r²SCAN gives a P atom occupying a Zn lattice site in zincblende ZnSe (net charge +1 e) a displacement of P from the lattice site of 0.00 Å.